DFT results

We ran r²SCAN+D3(BJ) on CBr$_{4}$N$_{2}$S$_{3}$ in Pna2$_{1}$, #33 (under an applied pressure of 1 GPa) and found that its longest Br–neighbour distance in the first coordination sphere is 2.671 Å and its volume change is -6.261 %.
We ran r²SCAN+rVV10 on NbTlOBr$_{4}$ in C2, #5 ((010)-plane biaxial strain: +1.6%) and found that its longest Br–neighbour distance in the first coordination sphere is 2.568 Å and its strain along the (010) plane normal is -0.526 %.
We ran r²SCAN+D3(BJ) on IrLi$_{2}$Br$_{2}$Cl$_{4}$ in P$\bar{1}$, #2 ((001)-plane biaxial strain: +1%) and found that its longest Br–neighbour distance in the first coordination sphere is 2.749 Å and its strain along the (001) plane normal is -0.567 %.
We ran HSE06+D3 on C$_{20}$H$_{28}$Br$_{2}$O$_{4}$ in P2$_{1}$/c, #14 (under an applied pressure of 4 GPa) and found that its longest Br–neighbour distance in the first coordination sphere is 1.857 Å and its volume change is -17.80 %.